Within DFT (PBE), the Au-Ag compound AuAg [Fd-3m] is found to have a volume of 17.8 Å³/atom.